compound & symmetry & functional & net moment [μB per atom] \\
\hline
lead sesquioxide (Pb2O3) & P2_1/c & DFT-r2SCAN & 0.00 \\